Compound & Space group & Case & Theory & Remark & Result \\
\hline
HfZrTiN₃ & P-6m2, No. 187 & - & DFT-HSE06 & - & DOS within ~0.4 eV of E_F 0.218 states/eV per atom \\
RuPdGa₂ & Fm-3m, No. 225 & - & DFT (LDA) & - & DOS within ~0.2 eV of E_F 0.423 states/eV per atom; average Fermi velocity 4.994 10⁵ m/s \\
Sr3Ir4Sn4 & I-42m & neutral Sn-on-Ir antisite, 33-atom cell & DFT-r2SCAN & - & DOS within ~0.4 eV of E_F 0.316 states/eV per atom \\
RbMgAgTe₂ (100) & I-4m2, No. 119 & 13.4 Å film & HISS+SOC & doubtful: it includes the strain energy of another functional's geometry & γ_surf 0.30 J/m² \\
CuAlSSe (010) & Cc, No. 9 & 3.8 Å film & DFT-HSE06 & - & computed E_g (direct) 3.736 eV \\
BeCd₃S₄ & P-43m, No. 215 & Sb_S, 1 in 16 & DFT-PBEsol & - & substitution energy 2.97 eV \\
In₂GaNSb₂ & P3m1, No. 156 & - & MACE-MPA-0 (machine-learned potential) & - & elastic constant C44 15.85 GPa; Hill-averaged Poisson ratio 0.354; hardness (Vickers, empirical estimate) 2.430 GPa; longitudinal sound speed in the polycrystalline material 3.516 km/s; S-wave velocity of the polycrystalline material 1.670 km/s; θ_D^el 187.1 K \\
Zr₂Pt₂Ga & C2/c, No. 15 & - & DFT (LDA) & - & DOS within ~0.2 eV of E_F 0.794 states/eV per atom \\
TbGa₂ (11-20) & P6/mmm, No. 191 & 8.4 Å film & DFT-PBEsol & - & average nearest-neighbor distance 2.693 angstrom; slab thickness between the outermost nuclei 6.728 angstrom; smallest interatomic separation 2.463 angstrom \\
PtGaAl₄ (110) & I4₁/amd, No. 141 & 6.3 Å film & DFT-r2SCAN & - & average nearest-neighbor distance 2.509 angstrom; slab thickness between the outermost nuclei 4.524 angstrom; smallest interatomic separation 2.479 angstrom \\
IrPTe & P2₁/c, No. 14 & - & SevenNet-l3i5 (machine-learned potential) & - & V/N 19.7 A^3/atom \\
HfTa₄C₅ (100) & I4/m, No. 87 & 10.6 Å film & DFT-HSE06 & - & computed energy gap 0.00 eV \\
MgCd₂Zn₃S₆ (10-10) & P31m, No. 157 & 5.9 Å film & DFT-HSE06 & - & ionisation energy 6.83 eV \\
PdPt₃Ni₄Ge₂Ti₂ & I4mm, No. 107 & - & MACE-MPA-0 (machine-learned potential) & doubtful: the cell and its end members may not have kept one structure & mixing energy relative to Pd₂Ni₂GeTi and Pt₂Ni₂GeTi in the P4mm structure -18.24 meV/atom \\
IrCuZnGa (100) & I-4m2, No. 119 & 9.5 Å film & MACE-MPA-0 (machine-learned potential) & - & γ_surf 1.26 J/m² \\
LaAgCuZn₃ & P-6m2, No. 187 & V_Cu[0], 36-atom cell & r2SCAN+SOC & - & DOS within ~0.4 eV of E_F 0.487 states/eV per atom \\